DFT results

According to r2SCAN+SOC, a (010)-oriented surface of Zr2PtGe (P21/m, No. 11) (3.9 Å film) has an electronic density of states near the Fermi level (within about 0.2 eV) of 0.962 states/eV per atom. At the r2SCAN+D3(BJ)-ATM level, a neutral cadmium-site vacancy (site 3 of 6) in ordered CdSe0.5Te0.5 (Pmm2, No. 25) (24-atom cell, from the pure elements) (remark: doubtful: the cell, or its vacuum, may be too small for this result) shows a formation energy E_f of 2.76 eV. At the r²SCAN level, a neutral tellurium-site vacancy (site 2 of 7) in Hg4Zn3Te7 (Cm, No. 8) (42-atom cell, from the pure elements) shows a formation energy E_f of 1.80 eV. According to GGA-PBEsol, the (10-11) surface of ZrBr2 (R-3) (14.5 Å film) has an E_vac − E_VBM of 4.64 eV. According to r²SCAN, a (100)-oriented surface of ordered Si1.5Ge0.5C (Pmn21, No. 31) (7.8 Å film) has an E_vac − E_VBM of 5.09 eV. At the r2SCAN+rVV10 level, a neutral copper-on-nickel antisite defect in CuCoNiS4 (Imma, No. 74) (28-atom cell, from the pure elements) shows a formation energy E_f of 1.35 eV. According to r²SCAN, Sc2AgGa2 (P4/mbm) has an electronic density of states near the Fermi level (within about 0.4 eV) of 0.589 states/eV per atom. According to r²SCAN, a (10-11)-oriented surface of Hf6Zn7 (R-3m, No. 166) (13.3 Å film) has a specific surface energy of 1.98 J/m^2.